{"compound": "Zn2SiO4 phase II", "system": "point defect C_Zn, substituted fraction x = 1/8", "method": "PET-OMat-S+D3(BJ) (machine-learned potential)", "substitutional energy [eV]": 6.64}
{"compound": "Co3Ag2Al", "space_group": "C2/m, No. 12", "method": "PBEsol+SOC", "net magnetization [μB per atom]": 0.75}
{"compound": "CaOCl", "space_group": "C2/m, No. 12", "system": "two-dimensional (2D) nanosheet, 1-layer", "method": "r2SCAN+D3(BJ)-ATM", "cleavage energy [J m⁻²]": 0.18}
{"compound": "CdI2", "space_group": "P-3m1", "system": "sheet, 1 layer", "method": "HSE06+D3", "conduction band minimum below the vacuum level [eV]": 3.54}
{"compound": "Na2ZnPH", "space_group": "P21/m", "system": "(100) surface, 6.0 Å film", "method": "PET-OMat-S (machine-learned potential)", "specific surface energy [J m⁻²]": 0.23}
{"compound": "CrPt5As", "space_group": "P4/mmm, No. 123", "system": "point defect Al_Pt (12-fold site), substituted fraction x = 1/20", "method": "PBEsol", "DOS near E_F (about ±0.4 eV) [states/eV per atom]": 0.754, "spin polarization P close to the Fermi level [%]": 59.18, "net magnetic moment of the simulation cell (spin only) [μB]": 13.23, "maximum atom-resolved spin moment [μB]": 2.914}
{"compound": "NiCo2Se4(010) surface", "space_group": "C2/m, No. 12", "system": "3.5-Å-thick slab", "method": "LDA", "DOS near E_F (about ±0.2 eV) [states/eV per atom]": 0.889}
{"compound": "Au2Al", "system": "(001) film, about 11 Å thick, with Zn for the outermost Au", "method": "WC+SOC", "calculated E_g [eV]": 0.00}
{"compound": "Al4PAsSb2", "space_group": "P3m1, No. 156", "system": "point defect Ga_Al (next to 1 As and 3 Sb), substituted fraction x = 1/36", "method": "HSE06", "calculated max. energy gap near E_F [eV]": 1.048, "calculated energy of the lowest unoccupied state relative to the highest occupied state [eV]": 1.048}
{"compound": "PdIn2", "space_group": "Fddd", "method": "PBEsol", "wavenumber of the lowest-lying optical phonon at the Brillouin zone centre (negative if imaginary) [cm-1]": 43.30}
{"compound": "In2Ga2P3As", "space_group": "Pm, No. 6", "system": "neutral point defect In_Ga (site 2 of 4), 32-atom supercell, referenced to the pure elements", "method": "LDA", "remark": "doubtful: it includes the strain energy of another functional's geometry", "defect formation energy [eV]": 0.21}
{"compound": "Rb2NaMnF6(100) surface", "space_group": "I4/mmm, No. 139", "system": "11.7-Å-thick slab", "method": "r2SCAN", "ionization potential [eV]": 5.34}